Calculated properties

a mean-field microkinetic model on r2SCAN+rVV10//rev-vdW-DF2 (worse than guessing on published processes) predicts that thermal ALD of PtSi on Si-terminated PtSi(011) (axes b < a < c) from Pt(MeCp)(CH3)3, then SiCl4, then H2 (doses: 10 Pa for 2 s then 100 Pa for 10 s then 100 Pa for 10 s, with 5 s purges) (remark: this model missed its lab check; growth from the precursor alone may be false; the model has no sink for the precursor's carbon, so any that stays limits growth; saturation is unsure, as dense layers rebuild the surface; no growth of PtSi, with solid C favoured; that may be false, as this functional puts deposition too far uphill) has a net per-cycle Pt growth at 300 °C of 0.00 atoms/nm² and a net per-cycle Si growth at 300 °C of 0.00 atoms/nm².